We ran PBEsol on a neutral C vacancy (site 1 of 2) in a sheet of ZnB2C8N8 (simulation box of 19 atoms) (remark: doubtful: two programs disagree under PBEsol) and found that its largest spin moment on one atom is 0.659 μB. We ran HSE06 on the (110) surface of Ca2Ru3O8 (C2/m) (5.0 Å film) and found that its largest spin moment on one atom is 1.333 μB. When MnFe2F8 (I-42m) is calculated with LDA+U (remark: not the ground state), the largest spin moment on one atom is 4.701 μB. We ran PBEsol+U on TbAgTe2 (P-421m) (remark: not the ground state) and found that its largest spin moment on one atom is 5.920 μB. We ran HSE06 on substitutional vanadium on the Ti site in tetragonal perovskite TiPbO3 (x_V = 25%) (remark: doubtful: differences from other cells or methods may come from unequal k-meshes, smearings or other settings) and found that its largest spin moment on one atom is 0.773 μB. We ran LDA+U on a sheet of InSnCrF6 (P3) (2 layers) and found that its largest spin moment on one atom is 2.826 μB. We ran HSE06 on MnMg2IBr5 (#8) and found that its largest spin moment on one atom is 4.556 μB. When a neutral N vacancy (site 2 of 3) in MoMg3N4 (#12) (simulation box of 48 atoms) is calculated with PBEsol (remark: doubtful: differences from other cells or methods may come from unequal k-meshes, smearings or other settings), the largest spin moment on one atom is 0.378 μB.